According to HSE06 on r2SCAN geometries, an O atom (neighbours Zn at 1.97 Å (which has 4 O), In at 2.04 Å (5 O), In at 2.05 Å (3 O); 5.2 Å from the defect) at an O vacancy holding one H (charge 0; as H on metal; the missing O was bonded to 2 Ga and 2 Zn; nearest metals Ga at 1.7 Å, Zn at 2.5 Å, Ga at 2.9 Å, In at 3.3 Å and Zn at 3.5 Å) in low-density amorphous InGaZnO4 (5.24 g/cm³) (remark: not checked against measurements; a learned potential made the glass; this form is never the stable one in HSE06) has an A_iso(¹⁷O) of -71.6 MHz, a smallest-magnitude principal value of the ¹⁷O hyperfine tensor of -57.5 MHz, a principal ¹⁷O HFCC (middle in magnitude) of -57.8 MHz and a largest-magnitude principal component of the oxygen-17 hyperfine interaction of -99.4 MHz. According to PBEsol on HSE06 geometries, a substitutional Mn impurity at the Hf site (MnHf) in m-HfO2 (charge 0, spin 3/2, about C1 symmetry, nucleus: Hf with 7 O at 2.05 to 2.27 Å, 3.29 Å from the atom with the most spin) has a net spin within the atom's Voronoi cell of 0.006 electrons.